{"compound": "Ho-doped, O-deficient tetragonal Hf0.5Zr0.5O2 (P42/nmc) with Ho on 12.5% of cation sites and compensating vacancies on 3.12% of O sites", "system": "cell and ions relaxed to zero stress, single Hf14Zr14Ho4O62 SQS cell", "method": "r2SCAN+rVV10", "average QTAIM atomic charge of Ho [e]": 2.23, "average QTAIM atomic charge of Hf [e]": 2.73, "average QTAIM atomic charge of Zr [e]": 2.69, "average QTAIM atomic charge of O [e]": -1.37}
{"compound": "gaseous IrOF3", "system": "name: trifluorooxoiridium", "method": "binary-encounter-Bethe (BEB) theory on G0W0 levels//ωB97X-D3(BJ)", "remark": "not checked against measurements", "rate coefficient for ionization by electron impact (Maxwell–Boltzmann distribution, k_BT_e = 2 eV) [m³/s]": 5.8e-17, "rate coefficient for ionization by electron impact (Maxwell–Boltzmann distribution, k_BT_e = 3 eV) [m³/s]": 7.2e-16, "rate coefficient for ionization by electron impact (Maxwell–Boltzmann distribution, k_BT_e = 5 eV) [m³/s]": 6.7e-15, "rate coefficient for ionization by electron impact (Maxwell–Boltzmann distribution, k_BT_e = 10 eV) [m³/s]": 4.7e-14}
{"compound": "WSe2", "system": "recoiling W atom, 2H polytype, bonded to 6 Se, 150-atom cell at 0 K, at r2SCAN+rVV10's lattice, kicked along [-1 0.5 0.5 0.29], 24° from pointing at a bonded neighbour, on a line that passes 1.0 Å from the Se atom 2.3 Å ahead, one trajectory after a recoil of 35.7 eV", "method": "r2SCAN molecular dynamics", "PKA kinetic energy at t = 95.71 fs [eV]": 3.65, "PKA kinetic energy at t = 144.13 fs [eV]": 2.15, "PKA kinetic energy at t = 210.34 fs [eV]": 0.32, "PKA kinetic energy at t = 314.38 fs [eV]": 0.86, "PKA kinetic energy at t = 471.88 fs [eV]": 0.70, "PKA kinetic energy at t = 704.38 fs [eV]": 0.25}
{"compound": "SiHCl3 adsorbed on silicon-terminated Mo3Si(110) after deposition of 8.9 at./nm² of silicon", "system": "periodic surface cell of 1.35 square nanometres", "method": "rev-vdW-DF2", "remark": "this method missed its lab check on clean surfaces", "chemisorption or physisorption energy (negative if bound) [eV]": -0.47}
{"compound": "alpha-aluminium oxide", "space_group": "R-3c, no. 167", "system": "fluorine-magnesium pair (FO–MgAl), charge -1, spin 1/2, about C1 symmetry, nucleus: F with 1 Al at 1.73 Å and 1 Mg at 1.94 Å, part of the defect, 2.62 Å from the atom with the most spin", "method": "DFT-HSE06", "remark": "this charge is never the stable one; in a test radical the isotropic part was over 25% off the all-electron value", "¹⁹F isotropic hfc constant [MHz]": 1723, "¹⁹F axial hyperfine parameter (A∥ − a_iso)/2 [MHz]": 140}
{"compound": "amorphous In-Ga-Zn oxide (In:Ga:Zn = 2:3:1)", "system": "O atom (bonded to 2 In and 2 Ga; 2.44 Å from the defect) at an O vacancy holding one H (charge +1; as H on metal; the missing O was bonded to 2 In and 2 Ga; nearest metals Ga at 1.9 Å, Ga at 2.4 Å, In at 2.4 Å, In at 2.8 Å and In at 3.4 Å)", "method": "DFT-r2SCAN", "remark": "not checked against measurements; a learned potential made the glass; without the cell's charged background, about 0.2 eV higher per unit of positive charge; with the core hole its sign may differ", "O 1s XPS binding energy shift (initial-state approximation) referenced to the mean of all O sites in the defect-free film [eV]": 0.64, "ΔEB(O 1s, initial state) with respect to the same site in the defect-free cell [eV]": 0.18}
{"compound": "TaC", "space_group": "Fm-3m", "system": "dissolved Os, rich limits set by the pure elements or spontaneous vacancies, ignoring other compounds", "method": "PBEsol on r2SCAN geometries", "remark": "not checked against measurements", "activation energy for interstitial diffusion at equilibrium under Ta-rich conditions, referenced to the most stable site [eV]": 8.59, "activation energy for interstitial diffusion at equilibrium under C-rich conditions, referenced to the most stable site [eV]": 9.02}
{"compound": "Zn4SeS3", "space_group": "P-43m", "system": "Mg on Zn's site, an ordered alloy, with the pure elements as reservoirs", "method": "DFT-HSE06", "remark": "not checked against measurements", "midgap formation energy [eV]": -1.02, "energetically most favorable charge state, Fermi level halfway between VBM and CBM [e]": 0.00, "defect formation energy at the valence band maximum (q = 0) [eV]": -1.02}
{"compound": "niobium disilicide", "space_group": "P6_222, no. 180", "system": "freestanding (10-11) thin film (t = 1.13 nm), 29 atomic planes thick, silicon outermost on each side, initially 0.67 Å from the silicon plane beneath", "method": "DFT-r2SCAN", "remark": "partly reconstructed from the ideal cut", "interplanar spacing after geometry optimisation (planes 1 and 2 from the top, negative owing to their interchange) [Å]": -0.440, "optimized spacing between layers 2 and 3, counted from the top surface [Å]": 1.086, "optimized spacing between layers 3 and 4, counted from the top surface [Å]": 0.436}
{"compound": "amorphous phase of In-Ga-Zn-O with 2:1:3 cation stoichiometry", "system": "Zn atom (neighbours O at 1.92, 1.96 and 2.08 Å; nearest metal Zn at 2.64 Å; 1.59 Å from the defect) with the most spin in its sphere at an O vacancy with one H 3.5 Å away (charge 0; as H on metal; the missing O was bonded to 1 Ga and 3 Zn; the metals nearest to the vacant site are Zn at 1.6 Å, Zn at 2.0 Å, Zn at 2.0 Å, Zn at 2.2 Å and Zn at 3.2 Å)", "method": "HSE06 on r2SCAN geometries", "remark": "not checked against measurements; a learned potential made the glass; the isotropic part lacks core polarization; this form is never the stable one in HSE06", "⁶⁷Zn isotropic hf coupling [MHz]": 323, "⁶⁷Zn hyperfine tensor eigenvalue closest to zero [MHz]": 312, "intermediate-magnitude principal value of the ⁶⁷Zn hyperfine tensor [MHz]": 313, "⁶⁷Zn hyperfine tensor eigenvalue of greatest magnitude [MHz]": 344}
{"compound": "B_Si–H complex near the interface of HfO2/SiO2 on Si0.75Ge0.25(001) strained to Si", "system": "7.3 Å from interface 1 into the Si0.75Ge0.25, whose upper (001) face abuts SiO2", "method": "DFT-r2SCAN", "remark": "one site in one model; not checked against measurements", "passivation reaction energy relative to H2 molecules, with the Fermi level at Si0.75Ge0.25 midgap (negative if exothermic) [eV]": 0.67}
{"compound": "amorphous GaZnO_x (Ga/Zn = 1/5)", "system": "O atom (neighbours Zn at 1.94 Å (which has 4 O), Zn at 1.95 Å (4 O), Zn at 2.00 Å (4 O), Zn at 2.16 Å (5 O)), defect-free, melt-quenched sample 7, broadened by 1 eV, energy scale aligned to the experimental peak of ZnO", "method": "r2SCAN with a full core hole", "remark": "such values missed their lab check; a learned potential made the glass", "onset energy of the oxygen K-edge NEXAFS spectrum at the 0.25 Mb level [eV]": 532.09, "O K-edge XAS centroid (528–548 eV) [eV]": 538.18, "O K-edge NEXAFS peak position (1st of 2) [eV]": 534.6, "position of the 2nd of 2 oxygen K-edge absorption peaks [eV]": 541.3}
{"compound": "aluminum nitride", "system": "iridium replacing aluminum (IrAl), charge +1, spin 1/2, about C1 symmetry, nucleus: Ir with 4 N at 1.97 to 2.06 Å, part of the defect and with the most spin", "method": "DFT-HSE06", "remark": "transition-metal guests' couplings missed their lab check; much of the isotropic part may be the PAW potential's error; the PAW potential made test molecules' isotropic parts too large; the orbital term is left out, and may be large; the isotropic part lacks core polarization; in a test radical the isotropic part was over 25% off the all-electron value", "A_iso(¹⁹³Ir) [MHz]": -59.4}
{"compound": "In at the coincidence interface of Ru(0001) with Ti-terminated TiN(111)", "system": "substituting on the most open Ru site, one solute atom per 1.01 nm², matched at 16:13 surface cells, rotated by 13.9°, TiN strained by 0.3% and 0.3%", "method": "DFT-r2SCAN", "remark": "not checked against measurements; an idealized interface, with no sites tried inside the TiN", "E_seg relative to a substitutional site in bulk Ru (negative if bound) [eV]": -0.60}
{"compound": "reaction Al(N(CH3)2)2(EtCp)* → Al(N(CH3)2)(EtCp)* + N(CH3)2* on Al/Ru-terminated RuAl(110)", "method": "harmonic transition-state theory on rev-vdW-DF2", "remark": "this method missed its lab check on barriers; an adsorbate's ring lies on the surface, and has nearly left its metal", "log10 of the forward rate constant in s⁻¹ at 200 °C": 1.2, "log10 of the forward rate constant in s⁻¹ at 300 °C": 3.4, "log10 of the forward rate constant in s⁻¹ at 400 °C": 5.0, "log₁₀(k_−1/s⁻¹), reverse step, per site with θ = 1 for each reacting adsorbate, T = 300 °C": 6.8}
{"compound": "NbAl3", "space_group": "I4/mmm", "system": "Be migration by the vacancy mechanism, on Al's site, paired with a vacancy of Al", "method": "RPBE on r2SCAN geometries", "remark": "the same calculation in r2SCAN missed its lab check", "activation energy for diffusion with a frozen-in vacancy concentration [eV]": 1.24}
{"compound": "HfO2/GaAs(110) with Ga_As near the interface", "system": "at 1.1 Å into GaAs off interface 1, the GaAs (110) upper face bordering HfO2, with bonds to 3 Ga and 1 Hf", "method": "HISS", "remark": "one site in one model; one charge is only metastable; the same calculation in HSE06 missed its lab check", "(+2/+1) charge transition level above the VBM of GaAs [eV]": -0.16, "(+1/0) charge transition level above the VBM of GaAs [eV]": -0.12}
{"compound": "wurtzite GaN", "space_group": "P63mc", "system": "Fe on Ga's site next to S on N's site, charge +1, spin 5/2, about C3v symmetry, nucleus: Ga with 4 N at 1.93 to 1.96 Å, 2.92 Å from the atom with the most spin, mean of 3 alike", "method": "DFT-HSE06", "remark": "the isotropic part lacks core polarization", "principal value of A(⁶⁹Ga) closest to zero [MHz]": 4.42, "intermediate-magnitude principal value of the ⁶⁹Ga hyperfine tensor [MHz]": 5.16, "gallium-69 hyperfine parameter along the principal axis of strongest coupling [MHz]": 7.92}
{"compound": "a bilayer of BiTeBr (Br-Bi-Te from the bottom) on BiTeBr (Te-Bi-Br from the bottom) sliding from AbC AcB to AbC BaC stacking", "system": "sites lettered from the bottom, anions in capitals", "method": "r2SCAN+rVV10", "remark": "not checked against measurements", "area-normalized sliding barrier [meV/Å²]": 1.185, "interlayer shear strength [MPa]": 246, "monolayer 2D elastic constant C11 [N/m]": 32.3, "monolayer 2D elastic constant C12 [N/m]": 8.6}
{"compound": "decomposition of adsorbed Ti(CH3)Cl3 to adsorbed Ti(CH3)Cl2 and adsorbed Cl on silicon-terminated C54 TiSi2(111) with 17.6 preadsorbed titanium atoms per square nanometer", "system": "periodic surface cell of 1.36 square nanometres", "method": "r2SCAN+rVV10//rev-vdW-DF2", "remark": "the same calculation in rev-vdW-DF2 missed its lab check on clean surfaces' barriers; the program warned about an electronic state; the clean surface's value is doubtful", "ETS(covered) − ETS(clean), both relative to the gas phase [eV]": -5.15}
{"compound": "Zr(NMe2)4 adsorbed on bare α-quartz SiO2(0001), closed by siloxane bridges", "system": "coverage 0.70 per nm², intact", "method": "HSE06-D3//r2SCAN+rVV10", "remark": "not checked against measurements", "E_slab+ads − E_slab − E_ads,free [eV]": -0.80}
{"compound": "amorphous phase of In-Ga-Zn-O with 5:1:6 cation stoichiometry", "system": "In atom (bonded to 5 O; 2.30 Å from the defect) at an O vacancy holding one H (charge +1; as H on metal; the missing O was bonded to 1 In and 2 Zn; nearest metals Zn at 1.9 Å, Zn at 2.0 Å, In at 2.3 Å, Zn at 2.8 Å and Zn at 3.1 Å)", "method": "HSE06 on r2SCAN geometries", "remark": "such values missed their lab check, which had only other elements; a learned potential made the glass; includes a lasting rearrangement of the glass", "C_Q(¹¹⁵In) [MHz]": 311}
{"compound": "HfC", "space_group": "Fm-3m", "system": "Al migration by the vacancy mechanism, on C's site, paired with a vacancy of C", "method": "DFT-r2SCAN", "m_Al, lowest-energy state [μB]": 0, "ground-state relaxation volume [Å³]": 13.0, "minimum Al-Hf distance in the ground state [Å]": 2.51, "minimum Al-C distance in the ground state [Å]": 3.25}
{"compound": "interstitial H in amorphous In-Al-Zn oxide (In:Al:Zn = 3:1:2)", "system": "mean over samples", "method": "r2SCAN + transition-state theory", "remark": "a learned potential made the glass; the activation energy is too high, to judge by measurements on In-Ga-Zn oxides", "log10 of the defect diffusivity in cm²/s, charge +1, 100 °C": -18.5, "log10 of the defect diffusivity in cm²/s, charge +1, 200 °C": -15.0, "log10 of the defect diffusivity in cm²/s, charge +1, 300 °C": -12.6, "log10 of the defect diffusivity in cm²/s, charge +1, 400 °C": -11.0}